DFT results

When trigonal HfTh₃Pd₁₂ (space group No. 164) is calculated with DFT-PBEsol, the electronic density of states near the Fermi level (within about 0.4 eV) is 0.228 states/eV per atom.
When substitutional Sb on the Si site (Sb_{Si}) (site 3 of 3) in tetragonal VSi₅C₆ (space group No. 115) (dopant: Sb, 10%) is calculated with LAK, the electronic density of states near the Fermi level (within about 0.4 eV) is 0.168 states/eV per atom, the spin polarisation in the vicinity of the Fermi level is 65.11 %, the net magnetic moment of the simulation cell (spin only) is 2.687 Bohr magnetons and the highest spin moment of any atom is 1.186 Bohr magnetons.
We ran PBE+D3 on Ga substituting for Si (next to 1 Ge and 3 Si) in Si2CGe (space group P3m1) (5.56% Ga) and found that its electronic density of states near the Fermi level (within about 0.4 eV) is 0.148 states/eV per atom.
We ran LAK on a neutral Li interstitial (Liᵢ) in trigonal YSc₅N₆ (space group No. 164) (36-atom supercell) and found that its electronic density of states near the Fermi level (within about 0.4 eV) is 0.072 states/eV per atom.
We ran DFT-PBE on a neutral Ru-on-Ti antisite (Ru_{Ti}) in tetragonal Ti₂TaRu₃ (space group No. 123) (24-atom supercell) and found that its electronic density of states near the Fermi level (within about 0.4 eV) is 0.670 states/eV per atom.
When Al substituting for Si (5-fold site) in LaIrSi3 (space group I4mm) (1 in 15) is calculated with DFT-PBEsol, the electronic density of states near the Fermi level (within about 0.4 eV) is 0.314 states/eV per atom.
When substitutional I on the S site (I_{S}) (site 3 of 4) in trigonal ordered Zr₀.₅Ti₀.₅SeS (space group No. 156) (sublattice concentration 1/12) is calculated with PBE+D3(BJ), the electronic density of states near the Fermi level (within about 0.4 eV) is 0.295 states/eV per atom.
When substitutional Cu on the Li site (Cu_{Li}) in hexagonal NaLiHg (space group No. 187) (sublattice concentration 1/12) is calculated with DFT-PBE, the electronic density of states near the Fermi level (within about 0.4 eV) is 0.463 states/eV per atom.
We ran DFT-PBEsol on Ba2Sr2IrRhO8 (space group Amm2) and found that its electronic density of states near the Fermi level (within about 0.4 eV) is 0.462 states/eV per atom, its spin polarisation in the vicinity of the Fermi level is -14.02 % and its highest spin moment of any atom is 0.474 Bohr magnetons.
When anti-NiAs-type rhodium monoboride is calculated with DFT-PBEsol, the electronic density of states near the Fermi level (within about 0.4 eV) is 0.135 states/eV per atom.
We ran WC on substitutional Rh on the Pd site (Rh_{Pd}) in cubic palladium diselenide (PdSe₂) (space group No. 205) (sublattice concentration 1/8) and found that its electronic density of states near the Fermi level (within about 0.4 eV) is 0.547 states/eV per atom.
We ran DFT-PBE on monoclinic Al₄N₂SbP (space group No. 6) and found that its electronic density of states near the Fermi level (within about 0.4 eV) is 0.128 states/eV per atom.
We ran DFT-PBEsol on substitutional Zr on the Hf site (Zr_{Hf}) in rhombohedral CaHfAs₂ (space group No. 166) (biaxially strained by -0.5% in the (0001) plane ({111} in cubic notation), substituted fraction 1/7) and found that its electronic density of states near the Fermi level (within about 0.4 eV) is 0.183 states/eV per atom.
When a neutral N vacancy (V_{N}) (site 3 of 3) in monoclinic Zr₆CN₅ (space group No. 10) (24-atom supercell) is calculated with DFT-PBEsol, the electronic density of states near the Fermi level (within about 0.4 eV) is 0.306 states/eV per atom.
When tetragonal ZrTaC₂ (space group No. 123) is calculated with DFT-PBEsol, the electronic density of states near the Fermi level (within about 0.4 eV) is 0.259 states/eV per atom.
We ran DFT-r2SCAN on metallic rhodium (Rh) and found that its electronic density of states near the Fermi level (within about 0.4 eV) is 1.370 states/eV per atom.
We ran r2SCAN+rVV10 on SnMoS4 (space group P21/m) and found that its electronic density of states near the Fermi level (within about 0.4 eV) is 0.213 states/eV per atom.
When a neutral S-on-Se antisite (S_{Se}) (next to 3 Nb) in trigonal WNbS₂Se₂ (space group No. 156) (24-atom supercell) is calculated with DFT-PBE (remark: doubtful), the electronic density of states near the Fermi level (within about 0.4 eV) is 0.382 states/eV per atom.
We ran DFT-PBEsol on rhombohedral MgAg (space group No. 166) and found that its electronic density of states near the Fermi level (within about 0.4 eV) is 0.310 states/eV per atom.
We ran DFT-PBEsol on a neutral Au vacancy (V_{Au}) in cubic Li₃Au (space group No. 225) (32-atom supercell) and found that its electronic density of states near the Fermi level (within about 0.4 eV) is 0.346 states/eV per atom.
When Cd substituting for Sb in sudburyite (PdSb) (space group P63/mmc) (1 in 16) is calculated with DFT-PBEsol, the electronic density of states near the Fermi level (within about 0.4 eV) is 0.457 states/eV per atom.
When trigonal WV₃S₄Te₄ (space group No. 156) is calculated with rVV10, the electronic density of states near the Fermi level (within about 0.4 eV) is 0.547 states/eV per atom, the spin polarisation in the vicinity of the Fermi level is -24.89 % and the highest spin moment of any atom is 0.809 Bohr magnetons.
We ran revPBE+SOC on AgSnSe2 (space group R-3m) and found that its electronic density of states near the Fermi level (within about 0.4 eV) is 0.260 states/eV per atom.
When a neutral Ru vacancy (V_{Ru}) in tetragonal WRuN (space group No. 129) (24-atom supercell) is calculated with DFT-r2SCAN, the electronic density of states near the Fermi level (within about 0.4 eV) is 0.645 states/eV per atom.
When CoNiSi (space group Pnma) is calculated with DFT-PBE (remark: doubtful), the electronic density of states near the Fermi level (within about 0.4 eV) is 0.726 states/eV per atom.
When orthorhombic Mo₃VS₈ (space group No. 25) is calculated with vdW-DF-C09, the electronic density of states near the Fermi level (within about 0.4 eV) is 0.241 states/eV per atom.
When substitutional Au on the Ni site (Au_{Ni}) in tetragonal nickel chromite (sublattice concentration 1/4) is calculated with DFT-PBEsol, the electronic density of states near the Fermi level (within about 0.4 eV) is 0.477 states/eV per atom, the spin polarisation in the vicinity of the Fermi level is 98.44 %, the net magnetic moment of the simulation cell (spin only) is 17 Bohr magnetons and the highest spin moment of any atom is 2.654 Bohr magnetons.
When substitutional vanadium on the W site in cubic Laves phase ZrW₂ (sublattice concentration 1/16) is calculated with DFT-r2SCAN, the electronic density of states near the Fermi level (within about 0.4 eV) is 0.494 states/eV per atom.
We ran DFT-PBEsol on orthorhombic RuPt₂NiAl₄ (space group No. 47) and found that its electronic density of states near the Fermi level (within about 0.4 eV) is 0.359 states/eV per atom, its Hill-averaged shear modulus GH is 64.87 GPa, its VRH-averaged elastic modulus E is 175.7 GPa, its Poisson's ratio νH in the Hill approximation is 0.354, its speed of sound (longitudinal, polycrystalline) is 5.293 km s⁻¹ and its transverse wave speed cT in a polycrystalline solid is 2.516 km s⁻¹.
We ran DFT-PBE on substitutional Mo on the Ta site (Mo_{Ta}) (site 3 of 3) in monoclinic Ta₅NbC₆ (space group No. 10) (sublattice concentration 1/10) and found that its electronic density of states near the Fermi level (within about 0.4 eV) is 0.330 states/eV per atom.
When rhombohedral Hf₅C₄N (space group No. 166) is calculated with DFT-r2SCAN, the electronic density of states near the Fermi level (within about 0.4 eV) is 0.136 states/eV per atom.
When a neutral Co-on-Be antisite (Co_{Be}) in B2 BeCo (32-atom supercell) is calculated with DFT-PBE (remark: doubtful: the average over energy may be far from the value at the Fermi level itself, and can even change the other way), the electronic density of states near the Fermi level (within about 0.4 eV) is 0.942 states/eV per atom and the spin polarisation in the vicinity of the Fermi level is -37.91 %.